Calculated properties

| Formula | Space group | Case | Functional | Calculated band-gap energy [eV] |
|---|---|---|---|---|
| Ac2SiBr2 | P-3m1 | sheet, 1 layer | HSE06+D3(BJ) | 1.0 |